Simulation summary

crystal & space group & theory & remark & calculated onset above band gap [eV] & onset of direct absorption at 10 per μm [eV] & direct absorption at 589 nm [per μm] & efficiency of an ideal solar cell 0.5 μm thick by direct absorption [%] \\
\hline
lead ruthenium chloride PbRuCl$_6$ & C2/m & r²SCAN+rVV10 shifted to the HSE06 gap & - & 0.00 & 2.41 & 0.00 & 21.2 \\
strontium bismuth osmium oxide Sr$_2$BiOsO$_6$ & C2/m & r²SCAN shifted to the HSE06 gap & - & 0.26 & 2.45 & 0.00 & 14.5 \\
barium holmium sulfide BaHo$_2$S$_4$ & Pnma & r²SCAN+rVV10 shifted to the HSE06 gap & 4f levels left out & 0.83 & 4.03 & 0.00 & 2.2 \\
rubidium mercury palladium fluoride RbHgPd$_2$F$_8$ & P$\bar{1}$ & r²SCAN shifted to the HSE06 gap & - & 0.07 & 0.68 & 0.00 & 11.0 \\
potassium copper manganese bromide K$_2$CuMnBr$_6$ & I4/m & r²SCAN+U+rVV10 shifted to the HSE06 gap & - & 0.24 & 1.56 & 29 & 25.7 \\
Sn$_2$GeS$_4$ & P2$_1$/c & r²SCAN+rVV10 shifted to the HSE06 gap & - & 0.37 & 3.03 & 0.00 & 9.9 \\
silver mercury aluminum selenide AgHg$_2$AlSe$_4$ & I$\bar{4}$2m & r²SCAN+rVV10 shifted to the HSE06 gap & - & 0.07 & 2.37 & 7.7 & 29.4 \\
C$_{16}$H$_{18}$N$_2$Zn & P$\bar{1}$ & r²SCAN+rVV10 shifted to the HSE06 gap & - & 0.05 & 2.67 & 0.00 & 8.6 \\
WMoTe2Se2 & P-6m2 & r²SCAN+rVV10 shifted to the HSE06 gap & - & 0.84 & 1.56 & 21 & 10.6 \\
BiGaSe3 & P21/m & r²SCAN shifted to the HSE06 gap with spin–orbit coupling & - & 0.66 & 1.73 & 23 & 14.5 \\
bismuth nickel oxide BiNiO$_3$ & P2$_1$/m & r²SCAN+U shifted to the HSE06 gap & - & 0.02 & 1.60 & 13 & 31.5 \\
sodium bismuth rhodium oxide NaBi$_2$RhO$_6$ & R3 & r²SCAN shifted to the HSE06 gap & - & 0.05 & 1.17 & 38 & 31.5 \\
LaZnInTe₃ & Cmcm & r²SCAN+rVV10 shifted to the HSE06 gap & - & 0.21 & 2.42 & 4.6 & 24.8 \\
Sr2HoRuO6 & P21/c & r²SCAN shifted to the HSE06 gap & 4f levels left out & 0.53 & 3.06 & 0.00 & 5.8 \\
cesium sodium neptunium oxide CsNa$_2$NpO$_5$ & Immm & r²SCAN shifted to the HSE06 gap with spin–orbit coupling & - & 0.27 & 4.13 & 0.00 & 5.5 \\
titanium platinum tin silicide Ti$_2$Pt$_2$SnSi & Pm & r²SCAN shifted to the HSE06 gap & - & 0.47 & 2.26 & 4.2 & 18.9 \\